First-principles data

nickel tantalum sulfide NiTa₃S₆ in Cm, No. 8 by DFT (r2SCAN) => E_f -1.1 eV atom⁻¹
silver cobalt tin selenide Ag₂Co₂SnSe₅ in C2, No. 5 by DFT (r2SCAN) => E_f -0.3 eV atom⁻¹
tantalum niobium tungsten boride Ta₃NbWB₅ in Amm2, No. 38 by DFT-PBE => E_f -0.7 eV atom⁻¹
TaAuAl intermetallic in P4₁22, No. 91 by DFT (r2SCAN) => E_f -0.3 eV atom⁻¹
NaIn2CrF6 in Fm-3m by DFT-PBE => E_f -2.3 eV atom⁻¹
Ca₃NF₃ in Pm3̄m, No. 221 by r2SCAN+rVV10 => E_f -3.1 eV atom⁻¹
Th2AsN2 in C2/m by DFT (r2SCAN) => E_f -1.8 eV atom⁻¹
NaMgCrF6 in C2 by r2SCAN+U => E_f -3.3 eV atom⁻¹
AuSiP in R3m, No. 160 by DFT (r2SCAN) => E_f -0.2 eV atom⁻¹
SrGe₂S₅ in Cm, No. 8 by DFT (r2SCAN) => E_f -0.9 eV atom⁻¹
SbBO₃ in Pc, No. 7 by r2SCAN+D4 => E_f -1.9 eV atom⁻¹
Na₂MnP₂O₇ in C2/c, No. 15 by r2SCAN+U => E_f -2.5 eV atom⁻¹
Ag2PSe3 in R-3 by r2SCAN+D4 => E_f -0.1 eV atom⁻¹
calcium osmium rhodium boride CaOsRh₂B₂ in Cmmm, No. 65 by DFT (r2SCAN) => E_f -0.5 eV atom⁻¹
nickel vanadium fluoride NiVF₄ in I4̄m2, No. 119 by r2SCAN+U => E_f -2.6 eV atom⁻¹
Au₃In₈Pb intermetallic in Pm3̄m, No. 221 by DFT (r2SCAN) => E_f -0.2 eV atom⁻¹